Computed values

Compound & Space group & System & Theory & Remark & Result \\
\hline
BiSbTi$_{4}$O$_{11}$ & No. 8 & - & PBEsol & - & mean atomic volume 12.0 Å3/atom \\
Ba$_{3}$SrTa$_{2}$O$_{9}$ & No. 164 & +2.4% biaxial strain parallel to (10$\bar{1}$0), zero out-of-plane strain & r2SCAN & without LO-TO splitting & ω$_{max}$(Γ) 811 cm⁻¹ \\
SrGe$_{2}$S$_{3}$ & No. 164 & - & PBEsol & - & elastic stiffness coefficient c$_{13}$ 47.63 GPa; elastic stiffness coefficient c$_{33}$ 107.5 GPa; elastic stiffness coefficient c$_{44}$ 59.13 GPa; polycrystalline Poisson's ratio ν (Hill average) 0.237; polycrystalline longitudinal sound velocity 5.346 km s⁻¹; polycrystalline transverse sound velocity 3.140 km s⁻¹ \\
ZrSi3C4 & P-4m2 & - & PET-MAD-S 1.6 (machine-learned potential) & - & frequency of the lowest Γ-point optical mode (negative values denote imaginary frequencies) 157.1 cm⁻¹ \\
SnB$_{2}$TiO$_{6}$ & No. 148 & biaxial ε$_{∥}$ = +0.8%, (11$\bar{2}$0) plane & r2SCAN & - & mean atomic volume 11.3 Å3/atom \\
GaAl2B2As5 & R3m & on the lattice of InAl2B2As5 & r2SCAN & - & frequency of the lowest Γ-point optical mode (negative values denote imaginary frequencies) 56.29 cm⁻¹ \\
Ta3MnS8 & R-3m & - & rVV10 & - & mean atomic volume 19.9 Å3/atom \\
Zr$_{2}$PtAl$_{3}$ & No. 65 & - & PET-OMat-S (machine-learned potential) & - & enthalpy of formation -0.67 eV atom⁻¹ \\